Within DFT (r2SCAN), interstitial N at the Σ7 (321)[-111] symmetric tilt grain boundary in CsCl-type RuAl (most stable solute configuration, Γ = 1/1.00 atoms/nm²) is found to have a smallest N-Al spacing around the N solute of 1.98 angstrom, a smallest N-Ru spacing around the N solute of 2.01 angstrom, a Bader charge of the N solute of -1.60 e and a Voronoi volume of the N solute of 8.2 Å3.